Calculated properties

According to LC-ωPBE-D3(BJ)/SMD//B3LYP-D4, the aqueous cleavage of the Sn-O bond of Sn(OH)3-OSn(OH)3 (a cluster model of SnO2) by oxalic acid (3 further explicit waters, etchant at 1 mol/L, a path on which the metal first binds the new group) (remark: this method missed its lab check; no saddle was found, so a constrained structure stands in for it; includes the metal's uptake of water; the metal may hold too few waters; forms with a further bridge, which can be much lower, were left out) has a relative Gibbs energy of TS4 (Sn-O bond breaking, 25 °C, separated reactants set to zero) of -93.7 kJ/mol.